First-principles data

Nb2TaK3O9 [Cm, no. 8] / GGA-PBEsol / me* 0.51 m0
Cd2PCl, 2D slab / PBE+D3 (remark: doubtful) / electron affinity (EA) 4.4 eV
ZrSi3O8 [P-4m2, no. 115], with the lattice vectors of GeSi3O8 / GGA-PBE / calculated minimum direct energy gap 4.913 eV
TiZrPb2O6 [P4/mmm, no. 123] / GGA-PBE (remark: doubtful) / me* 0.76 m0